When Li4PCl (R-3m) is calculated with r2SCAN0, the calculated smallest direct gap is 2.393 eV.